Computed values

When the neutral niobium vacancy (next to 3 S and 3 Se) in ordered NbS1.5Se0.5 [No. 156] (cell size N_atoms = 24) is calculated with PBE+D3(BJ), the average outward movement of the atoms coordinating the defect site is 0.048 Å and the maximum host-atom displacement is 0.531 Å. We ran DFT (PBEsol) on a neutral N vacancy in Ga4AsN3 [P-43m] (32-atom cell) and found that its average outward movement of the atoms coordinating the defect site is 0.082 Å and its maximum host-atom displacement is 0.445 Å. We ran DFT-LDA on a neutral As vacancy (next to 2 Al and 2 Ga) in GaAl4As5 [Imm2] (30-atom cell) and found that its average outward movement of the atoms coordinating the defect site is -0.275 Å and its maximum host-atom displacement is 0.312 Å. When the neutral nitrogen vacancy (site 3 of 6) in Al2InN3 [No. 156] (cell size N_atoms = 36) is calculated with DFT (PBEsol), the average outward movement of the atoms coordinating the defect site is -0.115 Å and the maximum host-atom displacement is 0.179 Å. When a neutral Au-on-Ag antisite in K4AgAuSb2 [C2/m] (32-atom cell) is calculated with DFT (PBE), the average outward movement of the atoms coordinating the defect site is -0.031 Å and the maximum host-atom displacement is 0.148 Å. When the neutral lead vacancy in rock-salt PbTe [No. 225] (cell size N_atoms = 32) is calculated with DFT (PBEsol), the average outward movement of the atoms coordinating the defect site is 0.007 Å and the maximum host-atom displacement is 0.039 Å. We ran r2SCAN meta-GGA on a neutral Y vacancy in Na3CaYSe4 [P-43m] (36-atom cell) and found that its average outward movement of the atoms coordinating the defect site is 0.577 Å and its maximum host-atom displacement is 0.577 Å. We ran r2SCAN meta-GGA on the neutral hydrogen vacancy in HV2 [No. 141] (cell size N_atoms = 24) and found that its average outward movement of the atoms coordinating the defect site is -0.092 Å and its maximum host-atom displacement is 0.092 Å.